* Ru(0001) with 0.25 ML of O in hcp hollows, (2×2), band of the symmetric Ru-O stretch of O bonded to In and three Ru (mixed with the O-In stretch of In bonded to two C and O; one mode per cell) at the reacting site after the step InMe3 → InMe2* + Me*, in-plane cell area of 1.0 nm²: PBEsol (remark: not checked against measurements; another conformer than in r2SCAN+rVV10; the product may have lower forms) IR intensity per cell with the field normal to the surface 40 km/mol
* OH-terminated α-cristobalite SiO$_{2}$(101) with 4.9 single Si-OH groups per nm², band of the bend of OH bonded to Si and Zr (one mode per cell) at the reacting site after the step Zr-O-H* + HfCl4 → Zr-O-HfCl3* + HCl (earlier: ZrCl4 binds at O-H and loses Cl as HCl, then H2O replaces the grafted group's Cl with OH, releasing HCl (three times)), in-plane cell area of 1.6 nm²: PBEsol (remark: not checked against measurements; the product may have lower forms; rough, from few k-points) IR band intensity per simulation cell (sum over both field directions parallel to the surface) 100 km/mol
* Si(100)-(2×1) with coadsorbed NH$_{2}$ and H (one pair per dimer, all NH$_{2}$ along one edge of the dimer row), band of the symmetric N-H stretch of NH2 bonded to Si (the higher in wavenumber of 2 such; one mode per cell) at the reacting site after the step N-H* + MoO2Cl2 → N-MoO2Cl* + HCl, in-plane cell area of 1.2 nm²: r2SCAN+rVV10 (remark: not checked against measurements; the product may have lower forms) IR intensity per cell with the field normal to the surface 2.4 km/mol
* OH-terminated amorphous InGaZnO$_{4}$ (6.9 OH nm⁻²), band of the Ga-O stretch of O bonded to Ga and Mo (mixed with the symmetric Mo-O stretch of O bonded to Ga and Mo; the lower in wavenumber of 2 such; one mode per cell) at the reacting site after the step O-H* + O-MoO2Cl* → (O)2MoO2* + HCl (earlier: MoO2Cl2 binds at O-H and loses Cl as HCl), in-plane cell area of 1.2 nm²: PBEsol (remark: not checked against measurements; one small patch, and a learned potential made the glass; the product may have lower forms; rough, from few k-points) IR band intensity per simulation cell (sum over both field directions parallel to the surface) 75 km/mol
* HfO$_{2}$(001) (monoclinic, hydroxylated, 7.6 bridging OH/nm²), band of the O-H stretch of weakly hydrogen-bonded OH bonded to two Hf (one mode per cell) at the reacting site before the step O-H* + O-HfCl3* → (O)2HfCl2* + HCl (earlier: HfCl4 binds at O-H and loses Cl as HCl; one surface proton had also moved), in-plane cell area of 1.1 nm²: rev-vdW-DF2 (remark: not checked against measurements) IR intensity per cell with the field normal to the surface 39 km/mol
* β-Si3N4(0001) with 6.0 NH2 and 6.0 NH per nm², band of the scissor of NH2 bonded to Si (one mode per cell) at the reacting site before the step N-H* + N-HfCl3* → (N)2HfCl2* + HCl (earlier: HfCl4 binds at N-H and loses Cl as HCl), 1.5 nm² cell: PBEsol (remark: not checked against measurements; rough, from few k-points) IR band intensity per simulation cell (sum over both field directions parallel to the surface) 17 km/mol
* hydroxylated α-Al2O3(0001), with 15.3 bridging OH per nm², band of the O-H stretch of hydrogen-bonded OH bonded to two Al (the lower in wavenumber of 2 such; one mode per cell) at the reacting site after the step O-H* + SiPh(OMe)3 → O-SiPh(OMe)2* + MeOH, 1.4 nm² cell: PBEsol (remark: not checked against measurements; the product may have lower forms; rough, from few k-points) IR band intensity per simulation cell (sum over both field directions parallel to the surface) 310 km/mol
* bare Rh(111), band of the rock of CH3 bonded to Si (the higher in wavenumber of 2 such; 3 modes per cell) at the reacting site after the step SiMe3(NMe2) → SiMe3* + NMe2*, 1.0 nm² cell: r2SCAN+rVV10 (remark: not checked against measurements; the product may have lower forms) IR intensity per cell with the field normal to the surface 50 km/mol
* otherwise H-passivated (110) surface of Ge, band of the bend of GeH bonded to three Ge (mixed with the Ge-B stretch of BH2 bonded to Ge; 7 modes per cell) at the reacting site after the step BH3(g) → BH2* + H* (at two bonded surface atoms (bare Ge and bare Ge)), in-plane cell area of 1.4 nm²: r2SCAN+rVV10 (remark: not checked against measurements; the product may have lower forms) IR intensity per cell with the field normal to the surface 4.3 km/mol
* pristine Mo(110) slab, band of the wag of CH2 bonded to three Mo (one mode per cell) at the reacting site after the step Me* → CH2* + H* (earlier: Me is adsorbed alone), in-plane cell area of 1.1 nm²: rev-vdW-DF2 (remark: not checked against measurements; the product may have lower forms) IR intensity per cell with the field normal to the surface 0.0 km/mol